Simulation summary

crystal & symmetry & system & functional & result \\
\hline
hexagonal gallium(III) sulfide & No. 169 & substitutional Pb impurity at the Ga site (site 2 of 2), 1 in every 12 substituted & r²SCAN & net spin moment of the cell 1 μB; largest spin moment on one atom 0.238 μB \\
Sr2Ni3RuGe4 & No. 21 & - & HSEsol & computed band gap 0.00 eV \\
Au4In3SnSb4 & No. 8 & - & r²SCAN & lattice constant a 8.077 Å; lattice constant b 4.677 Å; lattice constant c 16.30 Å \\
BaMgAu2Zn & - & film with its surfaces parallel to the (100) planes, thickness of about 9 Å, with substitution of the outermost Au by Pd & GGA-PBEsol & mean distance to the nearest neighbour 2.724 Å; height between the outermost atoms 6.407 Å; distance from a replaced site to the nearest atom of the rest of the film 2.532 Å \\